Calculations on Pb substituting for Sn in A15 Mo3Sn in Pm-3n (1 in 8) with r²SCAN+rVV10+SOC (remark: doubtful: it includes the strain energy of another functional's geometry) yield a substitutional energy of 1.47 eV.

Calculations on a zinc-on-silver substitution (ZnAg) in AgCd2InSe4 in I-42m, #121 (1 of 4 replaced) with HSE06 yield a calculated maximum bandgap in the neighbourhood of the Fermi energy of 1.042 eV and a calculated electronic gap between occupied and empty levels of 0.000 eV.

With LDA, we obtain for Li3AgLu4Te8 in P-3m1, #164 (remark: doubtful: it includes the strain energy of another functional's geometry) a ΔH_mix relative to LiLuTe2 (P-3m1) and AgLuTe2 (P-3m1) of 1.025 meV atom⁻¹.

With PBEsol, we obtain for a (100) slab of AuAg2SiSe4 in I-42m, #121 (11.5 Å slab) an ionization potential of 5.70 eV.

With r²SCAN+rVV10, we obtain for a copper-on-nickel substitution (CuNi) in ZrNi2Si2 in I4/mmm, #139 (1 of 10 replaced) a density of states N(E) averaged over approximately EF ± 0.4 eV of 0.516 states/eV per atom.

Calculations on a (100) slab of LaRuNAs in P4/nmm, #129 (4.0 Å slab) with PET-OMat-S (machine-learned potential) yield an E_surf of 0.99 J/m^2.

Calculations on the neutral hydrogen interstitial (H_i) in MgZr2Mo in P4/mmm, #123 (32-atom simulation cell) with r2SCAN yield a density of states N(E) averaged over approximately EF ± 0.4 eV of 0.833 states/eV per atom.

With r2SCAN, we obtain for a neutral gold monovacancy (VAu) (site 1 of 3) in LaAu6 in C2/c, #15 (28-atom simulation cell) a density of states N(E) averaged over approximately EF ± 0.4 eV of 0.360 states/eV per atom.

Calculations on a (110) slab of Sc2RhZn in Fm-3m, #225 (9.2 Å slab) with HSE06 (remark: doubtful: it includes the strain energy of another functional's geometry) yield an E_surf of 1.40 J/m^2.

Calculations on MnAgIn2Se4 in I-42m, #121 with PBEsol yield a unit-cell edge length a of 6.085 angstrom, a length of lattice vector c of 11.70 angstrom, a crystallographic density Dx of 5.428 g/cc, an average nearest-neighbour interatomic distance of 2.532 angstrom and a mean interatomic distance between selenium and its 4 nearest neighbouring atoms of 2.604 angstrom.

Calculations on Ba2MnReO6 in I4/mmm, #139 with PBEsol yield a unit-cell edge length a of 5.667 angstrom and a length of lattice vector c of 8.043 angstrom.

With HSE06, we obtain for a zinc-on-platinum substitution (ZnPt) (site 3 of 3) in PtS (platinous sulfide) in P4_2/m, #84 (1 of 16 replaced) a calculated maximum bandgap in the neighbourhood of the Fermi energy of 1.363 eV and a calculated electronic gap between occupied and empty levels of 1.363 eV. When undoped PtS (tetragonal, B17, P42/mmc) is measured, the optical gap is 0.8 eV (polycrystal).

Calculations on an arsenic-on-tellurium substitution (AsTe) (site 5 of 6) in a sheet of Bi2SbGaTe6 (1 of 12 replaced) with r2SCAN yield an E_vac − EF of 5.29 eV.

Calculations on a neutral Co vacancy in IrCo in I41/amd (36-atom cell) with PBEsol+DMFT yield a largest lasting magnetic moment of any d shell in the paramagnetic regime of 0.423 μ_B and a maximum instantaneous local moment of a d shell of 1.538 μ_B.

With r2SCAN, we obtain for MoGe5N8 in Pm (middle pair) a largest on-site spin moment of 1.634 μ_B and an energy of the pair relative to the two isolated defects of -0.354 eV.

With SCAN, we obtain for a chlorine-on-boron substitution (ClB) in BaIr2B2 in I4/mmm, #139 (1 of 10 replaced) a density of states N(E) averaged over approximately EF ± 0.4 eV of 0.268 states/eV per atom.